Computed values

initially bare β-Si3N4(10-10), then modified (added HF: 6.8 per nm²), recoil ejection of NH3 from the surface, kick along the outward normal to the group NH3 as a whole, which has no covalent bonds to the surface and whose N lies 0.69 Å below the highest atom, 1.32 nm² cell at 0 K, one trajectory after a recoil of 0.4899 eV / r2SCAN molecular dynamics (remark: may be off, as the trajectory didn't conserve energy well) / pull-back force on NH3 at 22.3 fs: 0.20 eV/Å / pull-back force on NH3 at 47.8 fs: 0.23 eV/Å